First-principles data

DFT-HSE06 predicts that Gd,Ge-codoped t-HfO$_2$ (P42/nmc) with 12.5% Gd and 6.25% Ge on the cation sublattice and 3.12% of O sites vacant for charge compensation (cell and ions relaxed to zero stress, single Hf$_{26}$Gd$_4$Ge$_2$O$_{62}$ SQS cell) (remark: not checked against measurements; the tetragonal cell is distorted, and is tetragonal only on average) has an average high-frequency dielectric constant ε$_∞$ of 4.32.

DFT (LDA) gives tetragonal (P42/nmc) Hf0.5Zr0.5O2 with Cr on 6.25% of the cation sites and compensating vacancies on 1.56% of the O sites (stress-free, one quasi-random Hf15Zr15Cr2O63 cell) (remark: not checked against measurements; the tetragonal cell is distorted, and is tetragonal only on average) an average high-frequency dielectric constant ε$_∞$ of 5.43.

DFT (LDA) gives (Al, Ta)-codoped t-Hf$_{0.5}$Zr$_{0.5}$O$_2$ (P42/nmc) with dopants on 6.25% and 6.25% of cation sites, respectively (epitaxially strained to the (001) plane of the polar phase at +2% biaxial strain, in its own lowest-energy orientation, single Hf$_{14}$Zr$_{14}$Al$_2$Ta$_2$O$_{64}$ SQS) (remark: not checked against measurements; the tetragonal cell is distorted, and is tetragonal only on average) an average high-frequency dielectric constant ε$_∞$ of 5.17.

DFT-PBEsol gives polar orthorhombic HfO$_2$ (No. 29) with 6.25% of the anions replaced by N and 3.12% of the O sites vacant to balance charge (variable-cell relaxation to zero stress, Hf$_{32}$O$_{58}$N$_4$ supercell) (remark: not checked against measurements) an average high-frequency dielectric constant ε$_∞$ of 5.33.

DFT (LDA) gives polar orthorhombic (Pca21) Hf$_{0.5}$Zr$_{0.5}$O$_2$ with Eu on 6.25% of the cation sites and compensating vacancies on 1.56% of the O sites (cell and ions relaxed to zero stress, single Hf$_{15}$Zr$_{15}$Eu$_2$O$_{63}$ SQS cell) (remark: not checked against measurements) an average high-frequency dielectric constant ε$_∞$ of 5.27.

DFT-PBEsol predicts that ZrO$_2$ with the monoclinic P21/c structure, Zn acceptors on 6.25% of the cation sublattice, O-site vacancies (3.12%) providing charge compensation (cell and ions relaxed to zero stress, single Zr$_{30}$Zn$_2$O$_{62}$ SQS cell) (remark: not checked against measurements) has an average high-frequency dielectric constant ε$_∞$ of 5.20.

DFT-r2SCAN gives tetragonal (P42/nmc) ZrO2 with La on 12.5% of the cation sites and Ta on 12.5% of the cation sites (stress-free, one quasi-random Zr24La4Ta4O64 cell) (remark: not checked against measurements; the tetragonal cell is distorted, and is tetragonal only on average) an average high-frequency dielectric constant ε$_∞$ of 5.02.

DFT (LDA) gives (Y, Ta)-codoped t-HfO$_2$ (P42/nmc) with dopants on 12.5% and 12.5% of cation sites, respectively (cell and ions relaxed to zero stress, single Hf$_{24}$Y$_4$Ta$_4$O$_{64}$ SQS cell) (remark: not checked against measurements; the tetragonal cell is distorted, and is tetragonal only on average) an average high-frequency dielectric constant ε$_∞$ of 5.22.

DFT-r2SCAN predicts that tetragonal P42/nmc ZrO$_2$ (polar-phase (101) in-plane lattice, ε$_∥$ = +2%, this phase in its lowest-energy epitaxial orientation) (remark: not checked against measurements) has an average high-frequency dielectric constant ε$_∞$ of 5.04.

r²SCAN+rVV10 predicts that tetragonal (P42/nmc) Hf0.5Zr0.5O2 with N on 1.56% of the anion sites and F on 1.56% of the anion sites (cell and ions relaxed to zero stress, single Hf$_{16}$Zr$_{16}$O$_{62}$NF SQS cell) (remark: not checked against measurements) has an average high-frequency dielectric constant ε$_∞$ of 4.94.

r²SCAN+rVV10 predicts that polar orthorhombic (Pca21) ZrO$_2$ with Co on 3.12% of the cation sites and compensating vacancies on 1.56% of the O sites (cell and ions relaxed to zero stress, single Zr$_{31}$CoO$_{63}$ SQS cell) (remark: not checked against measurements) has an average high-frequency dielectric constant ε$_∞$ of 5.04.

DFT (LDA) gives gadolinium- and titanium-doped Pca2_1 HfO$_2$ with the two dopants on 6.25% and 3.12% of the cation sites respectively and 1.56% of the O sites vacant for charge compensation (cell and ions relaxed to zero stress, single Hf$_{29}$Gd$_2$TiO$_{63}$ SQS cell) (remark: not checked against measurements) an average high-frequency dielectric constant ε$_∞$ of 5.16.

DFT (LDA) gives (Al, P)-codoped t-HfO$_2$ (P42/nmc) with dopants on 6.25% and 6.25% of cation sites, respectively (cell and ions relaxed to zero stress, single Hf$_{28}$Al$_2$P$_2$O$_{64}$ SQS cell) (remark: not checked against measurements; the tetragonal cell is distorted, and is tetragonal only on average) an average high-frequency dielectric constant ε$_∞$ of 4.92.

DFT-r2SCAN predicts that (Ca, Mo)-codoped t-ZrO$_2$ (P42/nmc) with dopants on 3.12% and 3.12% of cation sites, respectively (cell and ions relaxed to zero stress, single Zr$_{30}$CaMoO$_{64}$ SQS cell) (remark: not checked against measurements) has an average high-frequency dielectric constant ε$_∞$ of 5.08.

DFT (LDA) predicts that polar orthorhombic (Pca21) ZrO$_2$ with Yb on 12.5% of the cation sites and compensating vacancies on 3.12% of the O sites (cell and ions relaxed to zero stress, single Zr$_{28}$Yb$_4$O$_{62}$ SQS cell) (remark: not checked against measurements; the polar phase is strongly distorted; the atoms moved further after the cell was relaxed, which leaves some stress) has an average high-frequency dielectric constant ε$_∞$ of 5.31.

DFT-r2SCAN gives HfO$_2$ with the monoclinic P21/c structure, Sr acceptors on 3.12% of the cation sublattice, O-site vacancies (1.56%) providing charge compensation (cell and ions relaxed to zero stress, single Hf$_{31}$SrO$_{63}$ SQS cell) (remark: not checked against measurements) an average high-frequency dielectric constant ε$_∞$ of 4.50.

DFT (LDA) gives tetragonal (P42/nmc) ZrO2 with Si on 6.25% of the cation sites (clamped to the polar phase's (111) plane at +1% biaxial strain, in its own lowest orientation, one quasi-random Zr30Si2O64 cell) (remark: not checked against measurements) an average high-frequency dielectric constant ε$_∞$ of 5.41.

r²SCAN+rVV10 gives gadolinium and gallium co-doped monoclinic Hf$_{0.5}$Zr$_{0.5}$O$_2$ (P21/c) on 6.25% and 6.25% of cation sites respectively, with 3.12% of O sites vacant for charge compensation (cell and ions relaxed to zero stress, single Hf$_{14}$Zr$_{14}$Gd$_2$Ga$_2$O$_{62}$ SQS cell) (remark: not checked against measurements) an average high-frequency dielectric constant ε$_∞$ of 4.61.

DFT-HSE06 gives La,Y-codoped t-ZrO$_2$ (P42/nmc) with 6.25% La and 6.25% Y on the cation sublattice and 3.12% of O sites vacant for charge compensation (cell and ions relaxed to zero stress, single Zr$_{28}$La$_2$Y$_2$O$_{62}$ SQS cell) (remark: not checked against measurements) an average high-frequency dielectric constant ε$_∞$ of 4.61.

DFT (LDA) gives La,Gd-codoped t-HfO$_2$ (P42/nmc) with 6.25% La and 6.25% Gd on the cation sublattice and 3.12% of O sites vacant for charge compensation (cell and ions relaxed to zero stress, single Hf$_{28}$La$_2$Gd$_2$O$_{62}$ SQS cell) (remark: not checked against measurements; the tetragonal cell is distorted, and is tetragonal only on average) an average high-frequency dielectric constant ε$_∞$ of 5.10.

DFT (LDA) gives monoclinic (P21/c) Hf0.5Zr0.5O2 with Al on 6.25% of the cation sites, Ga on 6.25% of the cation sites and compensating vacancies on 3.12% of the O sites (stress-free, one quasi-random Hf14Zr14Al2Ga2O62 cell) (remark: not checked against measurements) an average high-frequency dielectric constant ε$_∞$ of 4.95.

DFT-PBEsol gives tetragonal P42/nmc Hf$_{0.5}$Zr$_{0.5}$O$_2$ with La substituting 12.5% of the cation sites and charge-compensating vacancies on 3.12% of the O sites (epitaxially strained to the (001) plane of the polar phase at +2% biaxial strain, in its own lowest-energy orientation, single Hf$_{14}$Zr$_{14}$La$_4$O$_{62}$ SQS) (remark: not checked against measurements; the tetragonal cell is distorted, and is tetragonal only on average) an average high-frequency dielectric constant ε$_∞$ of 5.21.

DFT (LDA) predicts that tetragonal P42/nmc HfO$_2$ with Ba substituting 3.12% of the cation sites and charge-compensating vacancies on 1.56% of the O sites (epitaxially strained to the (111) plane of the polar phase at -2% biaxial strain, in its own lowest-energy orientation, single Hf$_{31}$BaO$_{63}$ SQS) (remark: not checked against measurements; the tetragonal cell is distorted, and is tetragonal only on average) has an average high-frequency dielectric constant ε$_∞$ of 5.16.

DFT-r2SCAN predicts that tetragonal P42/nmc HfO$_2$ with Sc substituting 12.5% of the cation sites and charge-compensating vacancies on 3.12% of the O sites (epitaxially strained to the (001) plane of the polar phase at -2% biaxial strain, in its own lowest-energy orientation, single Hf$_{28}$Sc$_4$O$_{62}$ SQS) (remark: not checked against measurements; the tetragonal cell is distorted, and is tetragonal only on average) has an average high-frequency dielectric constant ε$_∞$ of 4.67.

r²SCAN+rVV10 predicts that tetragonal P42/nmc ZrO$_2$ with Cr substituting 18.8% of the cation sites and charge-compensating vacancies on 4.69% of the O sites (cell and ions relaxed to zero stress, single Zr$_{26}$Cr$_6$O$_{61}$ SQS cell) (remark: not checked against measurements; the tetragonal cell is distorted, and is tetragonal only on average) has an average high-frequency dielectric constant ε$_∞$ of 5.20.

DFT-PBEsol predicts that Hf$_{0.5}$Zr$_{0.5}$O$_2$ in the tetragonal P42/nmc phase with 12.5% cerium substitution on the cation sublattice (epitaxially strained to the (111) plane of the polar phase at 0% biaxial strain, in its own lowest-energy orientation, single Hf$_{14}$Zr$_{14}$Ce$_4$O$_{64}$ SQS) (remark: not checked against measurements; the tetragonal cell is distorted, and is tetragonal only on average) has an average high-frequency dielectric constant ε$_∞$ of 5.71.

DFT (LDA) gives tetragonal P42/nmc Hf$_{0.5}$Zr$_{0.5}$O$_2$ with Er substituting 12.5% of the cation sites and charge-compensating vacancies on 3.12% of the O sites (cell and ions relaxed to zero stress, single Hf$_{14}$Zr$_{14}$Er$_4$O$_{62}$ SQS cell) (remark: not checked against measurements) an average high-frequency dielectric constant ε$_∞$ of 5.25.

DFT-r2SCAN gives HfO$_2$ with the monoclinic P21/c structure, Er acceptors on 18.8% of the cation sublattice, O-site vacancies (4.69%) providing charge compensation (cell and ions relaxed to zero stress, single Hf$_{26}$Er$_6$O$_{61}$ SQS cell) (remark: not checked against measurements) an average high-frequency dielectric constant ε$_∞$ of 4.37.

DFT-PBEsol predicts that ZrO$_2$ with the monoclinic P21/c structure, Mn acceptors on 6.25% of the cation sublattice, O-site vacancies (3.12%) providing charge compensation (cell and ions relaxed to zero stress, single Zr$_{30}$Mn$_2$O$_{62}$ SQS cell) (remark: not checked against measurements) has an average high-frequency dielectric constant ε$_∞$ of 5.31.

r²SCAN+rVV10 predicts that polar o-ZrO$_2$ with 6.25% of the cations replaced by Sr, placed by filling adjacent cation planes normal to its b axis in turn, and 3.12% of the O sites vacant for compensation (variable-cell relaxation to zero stress, Zr$_{30}$Sr$_2$O$_{62}$ supercell) (remark: not checked against measurements) has an average high-frequency dielectric constant ε$_∞$ of 4.92.

r²SCAN+rVV10 gives yttrium- and titanium-doped Pca2_1 Hf$_{0.5}$Zr$_{0.5}$O$_2$ with the two dopants on 12.5% and 6.25% of the cation sites respectively and 3.12% of the O sites vacant for charge compensation (cell and ions relaxed to zero stress, single Hf$_{13}$Zr$_{13}$Y$_4$Ti$_2$O$_{62}$ SQS cell) (remark: not checked against measurements) an average high-frequency dielectric constant ε$_∞$ of 4.83.

DFT-PBEsol predicts that ZrO$_2$ in the tetragonal P42/nmc phase with 12.5% cerium substitution on the cation sublattice (cell and ions relaxed to zero stress, single Zr$_{28}$Ce$_4$O$_{64}$ SQS cell) (remark: not checked against measurements) has an average high-frequency dielectric constant ε$_∞$ of 5.91.